Computed values

According to r2SCAN+rVV10, a free-standing (101) film of 6 cation layers cut from tetragonal (P42/nmc) HfO2 (indexed on a 3.6 × 3.6 × 5.2 Å cell, bare, doped with 1 Nb for Hf and 1 N for O per 45 Å² cell, dopants in the second cation layer) (remark: not checked against measurements; the doped film is only metastable) has a mean change on doping in the bond vectors of cation layer 1, counted from the face near the dopants of 0.27 Å, a mean change on doping in the bond vectors of cation layer 2, counted from the face near the dopants of 0.16 Å, a mean change on doping in the bond vectors of cation layer 3, counted from the face near the dopants of 0.09 Å, a mean change on doping in the bond vectors of cation layer 4, counted from the face near the dopants of 0.04 Å, a mean change on doping in the bond vectors of cation layer 5, counted from the face near the dopants of 0.02 Å and a mean change on doping in the bond vectors of cation layer 6, counted from the face near the dopants of 0.01 Å.
At the PBEsol ΔSCF on r2SCAN+rVV10 geometries level, a C atom (bonded to H, 2 C and Hf; one of 5 alike) of intact adsorbed HfCp(NMe2)3 on bare Si0.5Ge0.5(100) in the p(2×2) buckled-dimer reconstruction (areal coverage of 0.82 per square nanometer) (remark: its lab check passed, but had no case like this; one random arrangement of the alloy; partly dissociated, with a bond stretched by over 18%; at best metastable, as a reacted form is lower) shows a C 1s BE (vs. E_vac of the adsorbate-free surface, one-point calibration to experiment) of 289.82 eV.
According to r2SCAN-D4/SMD//B3LYP-D4, the aqueous oxidation of the Si-Si bond of Si(OH)2-Si on an edge of a ten-atom cage cut from silicon and capped with H, as on a (100) face (a cluster model of silicon) by H2O2 with NH3 (3 further explicit waters, etchant at 1 mol/L, its parts already together, multistep oxidation) (remark: this method missed its lab check) has a Gibbs energy change ΔG for forming the prereaction complex from the separated reactants at 25 °C of 5.6 kJ mol⁻¹, a Gibbs free energy of the first transition state (Si-O bond formation) relative to the separated reactants at 25 °C of 36.4 kJ mol⁻¹, a G(adduct intermediate) − G(separated reactants) at 25 °C of 20.6 kJ mol⁻¹, a Gibbs free energy of TS2 (Si–O formation, Si–Si and O–O cleavage, H transfer) relative to the separated reactants at 25 °C of 9.3 kJ mol⁻¹ and a Gibbs free energy of the product complex relative to the separated reactants at 25 °C of -503.0 kJ mol⁻¹.
According to DFT-PBEsol, the band of the symmetric Ru-C stretch of CH bonded to two C and Ru (one mode per cell) at the reacting site before the step O-Ru(C5H5)* + HCOOH → O-Ru(O2CH)* + CpH (earlier: RuCp2 binds at O-H and loses Cp as CpH) on OH-terminated α-cristobalite SiO2(101) with 4.9 single Si-OH groups per nm² (computational cell 1.6 nm² in area) (remark: such values missed their lab check in r2SCAN+rVV10; less sure, as it couples to atoms that were held) has a harmonic vibrational wavenumber ν̃ of 439 cm-1.
According to hybrid DFT (HSE06), substitutional zirconium on the aluminum site in corundum (Al2O3) (uncharged, spin magnetic moment 1 μB) has a d(Zr–O) for the 4th nearest O atom of 2.17 Å, a spring constant along the line from zirconium to the 4th closest oxygen atom of 7.6 eV/Å², a d(Zr–O) for the 5th nearest O atom of 2.18 Å, a spring constant along the line from zirconium to the 5th closest oxygen atom of 4.5 eV/Å², a d(Zr–O) for the 6th nearest O atom of 2.19 Å and a spring constant along the line from zirconium to the 6th closest oxygen atom of 6.5 eV/Å².
According to HSE06 + transition-state theory with r2SCAN prefactors, H interstitial in amorphous In-Si-O (In:Si = 14:1) (model 6 (152 atoms/cell)) (remark: a learned potential made the glass; the activation energy is too high, to judge by measurements on In-Ga-Zn oxides) has an Ea(D) of the defect (q = +1, 100–400 °C) of 1.30 eV and a base-10 logarithm of the diffusivity prefactor D0 in cm²/s in the +1 charge state, 100–400 °C of -1.2.
At the hybrid DFT (HSE06) level, the N_O defect in a-In-Zn-O (In/Zn = 1/1) (remark: a learned potential made the glass; not checked against measurements, and a related check on crystals missed; the sites that gave a value needn't be typical) shows a std. dev. of ΔEr among sites (O vacancy filling, reactant ½N2, charge state 0 to -1, Fermi level at the CB minimum) of 0.36 eV.
At the G0W0@ωB97X-D3(BJ)//ωB97X-D3(BJ) level, gaseous SiEt3Cl (name: chlorotriethylsilane) shows a binding energy of the occupied level numbered 1 from the HOMO, degenerate sets counted once of 10.3 eV, a binding energy of the occupied level numbered 2 from the HOMO, degenerate sets counted once of 11.8 eV, a binding energy of the occupied level numbered 3 from the HOMO, degenerate sets counted once of 12.0 eV, a binding energy of the occupied level numbered 4 from the HOMO, degenerate sets counted once of 12.6 eV, a binding energy of the occupied level numbered 5 from the HOMO, degenerate sets counted once of 12.9 eV and a binding energy of the occupied level numbered 6 from the HOMO, degenerate sets counted once of 12.9 eV.